Computed values

| Crystal | Case | Theory | Remark | Vertical level above the valence band of monoclinic HfO2, charge 0 to +1 [eV] | Reorganisation energy released in charge state +1 after vertical charge transition from 0 [eV] | Mass-weighted atomic displacement on charge capture or emission, ΔQ (+1/0) [amu^½ Å] |
|---|---|---|---|---|---|---|
| interstitial hydrogen close to the interface of m-HfO2(001) with amorphous SiO2 | site in a-SiO2 at 0.9 Å from interface no. 1, bound to 1 O in the +1 state and to 1 Si in the -1 state | HSE06 | one site in one model; one charge is only metastable; the H stays a proton, with its electrons on the stack's own atoms; this method missed its lab check; includes rebonding | 1.54 | 4.37 | 13.6 |